DFT results

crystal	space group	case	theory	remark	result
CuZr	R-3m, No. 166	-	PBEsol	-	density of electronic states g(E) within roughly 0.4 eV on either side of the Fermi level 1.101 states/eV per atom
HfTa2Si6	C222	-	LAK	-	density of electronic states g(E) within roughly 0.4 eV on either side of the Fermi level 0.209 states/eV per atom
C15 HfNi2	Fd-3m, No. 227	-	vdW-DF-C09	-	density of electronic states g(E) within roughly 0.4 eV on either side of the Fermi level 0.741 states/eV per atom
LaIrIn5	P4/mmm, No. 123	Ir_In^{×} (11-fold site), 28-atom cell	PBE	-	density of electronic states g(E) within roughly 0.4 eV on either side of the Fermi level 0.444 states/eV per atom
TiPtSe2Te2	P-3m1, No. 164	Rh_Pt, 1 in 4	rev-vdW-DF2	-	density of electronic states g(E) within roughly 0.4 eV on either side of the Fermi level 0.627 states/eV per atom; total magnetic moment per cell 0.011 μ_B; maximum site-projected spin moment 0.003 μ_B
hP12-tungsten diboride	P6_3/mmc, No. 194	Cl_B (site 1 of 3), 1 in 32	r2SCAN	-	density of electronic states g(E) within roughly 0.4 eV on either side of the Fermi level 0.285 states/eV per atom
MoGeSi	I4mm, No. 107	-	LDA	-	density of electronic states g(E) within roughly 0.4 eV on either side of the Fermi level 0.204 states/eV per atom
CdSiCTe	R3m	Al substituting for Cd, 1 in 7	LDA	-	density of electronic states g(E) within roughly 0.4 eV on either side of the Fermi level 0.185 states/eV per atom
Li2CSe3	P6_3/mcm, No. 193	V_Se^{×}, 36-atom cell	r2SCAN	-	density of electronic states g(E) within roughly 0.4 eV on either side of the Fermi level 0.104 states/eV per atom
PtAgCu2	Pmm2, No. 25	-	LAK	-	density of electronic states g(E) within roughly 0.4 eV on either side of the Fermi level 0.342 states/eV per atom
Zr3N2	C2/m, No. 12	-	rSCAN	-	density of electronic states g(E) within roughly 0.4 eV on either side of the Fermi level 0.443 states/eV per atom
MgAg2	Cmcm, No. 63	V_Ag^{×}, 36-atom cell	LDA	-	density of electronic states g(E) within roughly 0.4 eV on either side of the Fermi level 0.322 states/eV per atom
FeNiB	Amm2	Pd substituting for Ni (site 2 of 3), 1 in 8	PBE	-	density of electronic states g(E) within roughly 0.4 eV on either side of the Fermi level 0.819 states/eV per atom; spin polarization near E_F -34.35 %; total magnetic moment per cell 16.22 μ_B; maximum site-projected spin moment 2.075 μ_B
Ba2TiNbO6	P4/mmm, No. 123	V_O^{×} (next to 2 Nb), 30-atom cell	PBEsol	-	density of electronic states g(E) within roughly 0.4 eV on either side of the Fermi level 0.322 states/eV per atom
CoNi2Si6	Immm, No. 71	-	r2SCAN	-	density of electronic states g(E) within roughly 0.4 eV on either side of the Fermi level 0.136 states/eV per atom
TiMo2TaS8	Pmm2, No. 25	P_S (next to 1 Mo and 2 Ti), 1 in 32	PBE+D3(BJ)	-	density of electronic states g(E) within roughly 0.4 eV on either side of the Fermi level 0.424 states/eV per atom
cobalt metal	Fm-3m, No. 225	Zn_Co, 1 in 27	PBEsol	-	density of electronic states g(E) within roughly 0.4 eV on either side of the Fermi level 1.095 states/eV per atom; spin polarization near E_F -60.55 %; total magnetic moment per cell 41.41 μ_B; maximum site-projected spin moment 1.638 μ_B
CaAl2CGe	P3m1, No. 156	-	LDA	-	density of electronic states g(E) within roughly 0.4 eV on either side of the Fermi level 0.191 states/eV per atom
LiLaSnP2	Pmmm, No. 47	-	rSCAN	-	density of electronic states g(E) within roughly 0.4 eV on either side of the Fermi level 0.296 states/eV per atom
W2MoSi6	Fmmm, No. 69	H_i^{×}, 27-atom cell	PBE	-	density of electronic states g(E) within roughly 0.4 eV on either side of the Fermi level 0.153 states/eV per atom
Mg3Ni20B6	Fm-3m, No. 225	Pt_Ni (14-fold site), 1 in 20	PBEsol	doubtful	density of electronic states g(E) within roughly 0.4 eV on either side of the Fermi level 0.726 states/eV per atom
WMo3N4	P-3m1, No. 164	O_N (next to 6 Mo), 25% O	PBE	-	density of electronic states g(E) within roughly 0.4 eV on either side of the Fermi level 0.535 states/eV per atom
CsK3	P4/mmm, No. 123	-	PBE	-	density of electronic states g(E) within roughly 0.4 eV on either side of the Fermi level 0.902 states/eV per atom
Pt2S2SeTe	Pm, No. 6	Se_i^{×}, 24-atom cell	r2SCAN	doubtful: the k-mesh, or the interpolation on it, may be too coarse	density of electronic states g(E) within roughly 0.4 eV on either side of the Fermi level 0.246 states/eV per atom